Computed values

Be$_{6}$C$_{4}$Si (R3m) by DFT-r2SCAN => atomic volume 7.6 A^3/atom
Ba2RuO6 (P-3m1) by DFT-r2SCAN => atomic volume 14.1 A^3/atom
Nb$_{2}$O$_{7}$Ti (P2$_{1}$/c), no spin by r2SCAN+rVV10 => atomic volume 11.4 A^3/atom
Hf$_{3}$Si$_{5}$ (Cmcm) by DFT-r2SCAN => atomic volume 16.4 A^3/atom
KAl5P4Te2 (I-4m2) by DFT-r2SCAN => atomic volume 24.3 A^3/atom
IrO$_{4}$Sn (Pmma) by r2SCAN+rVV10 => atomic volume 11.2 A^3/atom
Mo$_{2}$O$_{6}$Si (P2$_{1}$/c) by DFT-r2SCAN => atomic volume 10.8 A^3/atom
Cs3PrN2 (P-421m) by DFT-r2SCAN => atomic volume 59.9 A^3/atom